Simulation summary

| Compound | Symmetry | Functional | ΔH_f [eV/atom] |
|---|---|---|---|
| SnSi₇ | Cmm2, orthorhombic | PET-OMAD-S (machine-learned potential) | 0.15 |
| MgZnS₂ | R3̄m, rhombohedral | r²SCAN | -1.03 |